PET-OMat-S (machine-learned potential) predicts that AlIn2P3 (space group P3m1, #156) has a mean atomic volume of 24.5 A^3/atom. DFT-r2SCAN predicts that a freestanding sheet of indium(II) telluride (InTe) has an ionisation energy of 5.64 eV. DFT-r2SCAN gives TaWMo2 (space group Cmm2) a DOS near EF (about ±0.4 eV) of 0.464 states/eV per atom. PBE+D3(BJ) gives a freestanding sheet of rhombohedral indium(II) selenide (3 layers) an orientationally averaged effective hole mass (harmonic average) of 1.647 mₑ. MACE-MPA-0 (machine-learned potential) gives the (100) surface of NbO4Ti (space group Cmmm, #65) (10.0 Å film) an E_surf of 0.64 J/m². SevenNet-l3i5 (machine-learned potential) predicts that a neutral Co vacancy in Fe4Co3Pd (space group Im-3m) (32-atom cell, from the pure elements) has an E_form of 1.47 eV. optB88-vdW gives the Ti(Ga) defect (site 1 of 4) in AlGa4InP6 (space group P3m1, #156) (1 in 12) (remark: doubtful: it includes the strain energy of another functional's geometry) a substitution energy of 0.07 eV. DFT-PBE predicts that a neutral Sb-on-As antisite in InAlAsSb (space group R3m) (28-atom cell, from the pure elements) has an E_form of 0.45 eV. DFT-PBE predicts that the (010) surface of Ag2BaSe4Ti (space group I222, #23) (3.7 Å film) (remark: doubtful: it includes the strain energy of another functional's geometry) has an E_surf of 0.16 J/m². DFT-PBEsol predicts that the (11-20) surface of AuCu3 (space group R-3m, #166) (6.7 Å film) has an E_surf of 1.42 J/m². DFT-PBE predicts that GeO4Si (space group C2221, #20) has an orientationally averaged effective hole mass (harmonic average) of 2.655 mₑ and a mixing enthalpy with respect to P41212 SiO2 and P41212 GeO2 of 14.42 meV/atom. DFT (LDA) predicts that the V(Mo)⁰ defect in 2H-molybdenum(IV) sulfide (space group P63/mmc, #194) (24-atom cell) (remark: doubtful: the moment doesn't fit the electron count, so bands are partly filled on this k-mesh) has a theoretical HOMO-LUMO gap of 0.000 eV.